Simulation summary

formula, symmetry, method, result
Fe3Pd12Ag, P4/mmm, DFT-r2SCAN, states at the Fermi level per eV per atom of its element (Fe 3d) 0.41; states at the Fermi level per eV per atom of its element (Pd 4d) 0.65; states at the Fermi level per eV per atom of its element (Ag 4d) 0.11
orthorhombic La₄Sb₃As, Cmmm, r²SCAN+rVV10, states at the Fermi level per eV per atom of its element (La 5d) 0.052; states at the Fermi level per eV per atom of its element (La 4f) 0.016; states at the Fermi level per eV per atom of its element (Sb 5s) 0.00; states at the Fermi level per eV per atom of its element (Sb 5p) 0.066; states at the Fermi level per eV per atom of its element (As 4s) 0.00; states at the Fermi level per eV per atom of its element (As 4p) 0.045
monoclinic V₃CrRh₆ intermetallic, P2₁/m, DFT-r2SCAN, states at the Fermi level per eV per atom of its element (V 3d) 0.85; states at the Fermi level per eV per atom of its element (Cr 3d) 0.58; states at the Fermi level per eV per atom of its element (Rh 4d) 0.42
orthorhombic Mg₂Pt₂Al intermetallic, Immm, DFT-r2SCAN, states at the Fermi level per eV per atom of its element (Pt 5d) 0.15; states at the Fermi level per eV per atom of its element (Al 3p) 0.43
ScNi12B6, R-3m, DFT-r2SCAN, states at the Fermi level per eV per atom of its element (Sc 3d) 0.59; states at the Fermi level per eV per atom of its element (Ni 3d) 0.51; states at the Fermi level per eV per atom of its element (B 2p) 0.25
hexagonal hafnium nickel phosphide (Hf₆NiP₂), P-62m, DFT-r2SCAN, states at the Fermi level per eV per atom of its element (Hf 5d) 0.77; states at the Fermi level per eV per atom of its element (Ni 3d) 0.41; states at the Fermi level per eV per atom of its element (P 3p) 0.079
trigonal Nb₃Mn₈Ga intermetallic, P3m1, DFT-r2SCAN, states at the Fermi level per eV per atom of its element (Nb 4d) 0.94; states at the Fermi level per eV per atom of its element (Mn 3d) 0.62; states at the Fermi level per eV per atom of its element (Ga 4s) 0.022; states at the Fermi level per eV per atom of its element (Ga 4p) 0.18
monoclinic strontium calcium plutonium selenide (SrCa₂PuSe₄), P2/m, r²SCAN+rVV10, states at the Fermi level per eV per atom of its element (Sr 4d) 0.16; states at the Fermi level per eV per atom of its element (Ca 3d) 0.14; states at the Fermi level per eV per atom of its element (Pu 6d) 0.42; states at the Fermi level per eV per atom of its element (Pu 5f) 1.10; states at the Fermi level per eV per atom of its element (Se 4p) 0.018
cubic calcium lanthanum nitride (CaLa₃N), Pm-3m, r²SCAN+rVV10, states at the Fermi level per eV per atom of its element (Ca 3d) 0.69; states at the Fermi level per eV per atom of its element (La 5d) 1.37; states at the Fermi level per eV per atom of its element (La 4f) 0.089; states at the Fermi level per eV per atom of its element (N 2p) 0.10
tetragonal iron copper phosphide (FeCuP), P4/nmm, DFT-r2SCAN, states at the Fermi level per eV per atom of its element (Fe 3d) 0.40; states at the Fermi level per eV per atom of its element (Cu 3d) 0.047; states at the Fermi level per eV per atom of its element (P 3p) 0.085
orthorhombic Sr₃MgIn₂ intermetallic, Cmmm, DFT-r2SCAN, states at the Fermi level per eV per atom of its element (Sr 4d) 0.55; states at the Fermi level per eV per atom of its element (In 5s) 0.026; states at the Fermi level per eV per atom of its element (In 5p) 0.81
Y3Co2Ge3, Cmcm, DFT-r2SCAN, states at the Fermi level per eV per atom of its element (Y 4d) 0.30; states at the Fermi level per eV per atom of its element (Co 3d) 0.51; states at the Fermi level per eV per atom of its element (Ge 4s) 0.011; states at the Fermi level per eV per atom of its element (Ge 4p) 0.16
V2MoTe6, C2/m, r²SCAN+rVV10, states at the Fermi level per eV per atom of its element (V 3d) 0.64; states at the Fermi level per eV per atom of its element (Mo 4d) 0.50; states at the Fermi level per eV per atom of its element (Te 5s) 0.007; states at the Fermi level per eV per atom of its element (Te 5p) 0.20
tetragonal Ni₁₂CuGa₃ intermetallic, P4/mmm, DFT-r2SCAN, states at the Fermi level per eV per atom of its element (Ni 3d) 0.66; states at the Fermi level per eV per atom of its element (Cu 3d) 0.36; states at the Fermi level per eV per atom of its element (Ga 4s) 0.11; states at the Fermi level per eV per atom of its element (Ga 4p) 0.15
monoclinic Sc₈RhGa₂ intermetallic, C2/m, DFT-r2SCAN, states at the Fermi level per eV per atom of its element (Sc 3d) 0.56; states at the Fermi level per eV per atom of its element (Rh 4d) 0.13; states at the Fermi level per eV per atom of its element (Ga 4s) 0.013; states at the Fermi level per eV per atom of its element (Ga 4p) 0.13
tetragonal TiFeZn intermetallic, I4mm, DFT-r2SCAN, states at the Fermi level per eV per atom of its element (Ti 3d) 0.70; states at the Fermi level per eV per atom of its element (Fe 3d) 1.02; states at the Fermi level per eV per atom of its element (Zn 3d) 0.017
hexagonal PrPt₅ intermetallic, P6/mmm, DFT-r2SCAN, states at the Fermi level per eV per atom of its element (Pr 5d) 0.26; states at the Fermi level per eV per atom of its element (Pt 5d) 0.63
orthorhombic Pd₅Zn₆ intermetallic, Immm, DFT-r2SCAN, states at the Fermi level per eV per atom of its element (Pd 4d) 0.19; states at the Fermi level per eV per atom of its element (Zn 3d) 0.006
orthorhombic SrMg₄Ga₂ intermetallic, Cmmm, DFT-r2SCAN, states at the Fermi level per eV per atom of its element (Sr 4d) 0.45; states at the Fermi level per eV per atom of its element (Ga 4s) 0.060; states at the Fermi level per eV per atom of its element (Ga 4p) 0.58
tetragonal MnFe₈ intermetallic, I4/mmm, DFT-r2SCAN, states at the Fermi level per eV per atom of its element (Mn 3d) 0.51; states at the Fermi level per eV per atom of its element (Fe 3d) 0.61
tetragonal cesium gold hydride (Cs₆Au₄H), P4/mnc, DFT-r2SCAN, states at the Fermi level per eV per atom of its element (Au 5d) 0.011; states at the Fermi level per eV per atom of its element (H 1s) 0.075
monoclinic NiSe₂Br, C2/m, r²SCAN+rVV10, states at the Fermi level per eV per atom of its element (Ni 3d) 0.42; states at the Fermi level per eV per atom of its element (Se 4p) 0.30; states at the Fermi level per eV per atom of its element (Br 4p) 0.56
orthorhombic La₄SbP₃, Pmmm, r²SCAN+rVV10, states at the Fermi level per eV per atom of its element (La 5d) 0.027; states at the Fermi level per eV per atom of its element (La 4f) 0.009; states at the Fermi level per eV per atom of its element (Sb 5s) 0.00; states at the Fermi level per eV per atom of its element (Sb 5p) 0.075; states at the Fermi level per eV per atom of its element (P 3p) 0.030
hexagonal UCoGa intermetallic, P-62m, DFT-r2SCAN, states at the Fermi level per eV per atom of its element (U 6d) 0.40; states at the Fermi level per eV per atom of its element (U 5f) 1.01; states at the Fermi level per eV per atom of its element (Co 3d) 0.27; states at the Fermi level per eV per atom of its element (Ga 4s) 0.019; states at the Fermi level per eV per atom of its element (Ga 4p) 0.24
monoclinic HfNb₈ intermetallic, C2/m, DFT-r2SCAN, states at the Fermi level per eV per atom of its element (Hf 5d) 1.16; states at the Fermi level per eV per atom of its element (Nb 4d) 1.16
monoclinic Y₃Cu₄Ag₂ intermetallic, C2/m, DFT-r2SCAN, states at the Fermi level per eV per atom of its element (Y 4d) 0.99; states at the Fermi level per eV per atom of its element (Cu 3d) 0.075; states at the Fermi level per eV per atom of its element (Ag 4d) 0.041
monoclinic Pd₈AsS₂, C2/m, DFT-r2SCAN, states at the Fermi level per eV per atom of its element (Pd 4d) 0.45; states at the Fermi level per eV per atom of its element (As 4s) 0.24; states at the Fermi level per eV per atom of its element (As 4p) 0.34; states at the Fermi level per eV per atom of its element (S 3p) 0.56
Pu2F5, Ibam, r²SCAN+U, states at the Fermi level per eV per atom of its element (Pu 6d) 0.11; states at the Fermi level per eV per atom of its element (Pu 5f) 4.20; states at the Fermi level per eV per atom of its element (F 2p) 0.038
tetragonal Hf₃Tc₂In intermetallic, P4/mmm, DFT-r2SCAN, states at the Fermi level per eV per atom of its element (Hf 5d) 0.49; states at the Fermi level per eV per atom of its element (Tc 4d) 0.32; states at the Fermi level per eV per atom of its element (In 5s) 0.011; states at the Fermi level per eV per atom of its element (In 5p) 0.25
monoclinic Tm₂Fe₂Si₂C, C2/m, DFT-r2SCAN, states at the Fermi level per eV per atom of its element (Tm 5d) 0.32; states at the Fermi level per eV per atom of its element (Fe 3d) 0.58; states at the Fermi level per eV per atom of its element (Si 3p) 0.15; states at the Fermi level per eV per atom of its element (C 2p) 0.10
orthorhombic CaYPt intermetallic, Pnma, DFT-r2SCAN, states at the Fermi level per eV per atom of its element (Ca 3d) 0.42; states at the Fermi level per eV per atom of its element (Y 4d) 1.26; states at the Fermi level per eV per atom of its element (Pt 5d) 0.13
CuAl, P212121, DFT-r2SCAN, states at the Fermi level per eV per atom of its element (Cu 3d) 0.079; states at the Fermi level per eV per atom of its element (Al 3p) 0.21